Simulation summary

LAK run on hexagonal nickel sulphide finished: formation enthalpy = -0.6 eV atom⁻¹ [experiment: formation enthalpy -92.8 kJ/mol (NiAs type, 298 K)]
BLYP run on full-Heusler MnFe2Si finished: formation enthalpy = -0.2 eV atom⁻¹
r²SCAN+D4 run on orthorhombic indium sesquitelluride (space group #44) finished: formation enthalpy = -0.4 eV atom⁻¹ [experiment: In2Te3 (F-43m): formation enthalpy -47.4 kcal/mol (298 K, combustion calorimetry)]
PET-OMATPES (a learned potential that was trained on r²SCAN), at its own relaxed structure and not DFT's run on tetragonal Ta5Ge3 (space group #140) finished: formation enthalpy = -0.4 eV atom⁻¹